DFT results

r2SCAN+D3(BJ)-ATM predicts that KAsF4 (space group C2, #5) has an electron effective mass m* of 1.69 mₑ.